Calculated properties

Task: estimate the r2SCAN molecular dynamics result for the recoil ejection of F from the surface of surface obtained by adding 0.8 F atoms per nm² to bare Al(100) (PKA: outermost F with 2 F–Al bonds to the surface, E_PKA = 5.873 eV, direction: outward normal, cell: 1.27 nm², temperature: 0 K, one trajectory) (remark: the fragment may still share charge with the slab where its flight was stopped).
Answer: force on F at 7.15 fs (positive back toward the surface) 2.21 eV/Å, force on F at 15.15 fs (positive back toward the surface) 2.31 eV/Å, force on F at 22.84 fs (positive back toward the surface) 1.79 eV/Å, force on F at 33.65 fs (positive back toward the surface) 1.30 eV/Å, force on F at 46.44 fs (positive back toward the surface) 0.69 eV/Å and force on F at 58.4 fs (positive back toward the surface) 0.32 eV/Å